formula	symmetry	system	functional	computed band gap [eV]
C12H16NiO2S8	P-1	at 4 GPa	HSE06+D3(BJ)	0.78
Cs2SiF6	Fm-3m	at the lattice parameters of Cs2GeF6	GW (G₀W₀@r2SCAN)	11.03
Hg4SSeTe2	I-4	+2.4% equibiaxial strain in (100)	DFT (r2SCAN)	0.00
Au2InPd7Sn2	Cm	at 20 GPa	hybrid DFT (HSE06)	0.00
RbReF6	Fm-3m	-	DFT (LDA)	0.00
PtSSe	P3m1	+3% equibiaxial strain in (0001)	r2SCAN+rVV10	0.00
Ca3ScNP2	Immm	-	hybrid DFT (HSE06)	1.13
WRhPd6	P4/mmm	-	MS-PBEl	0.00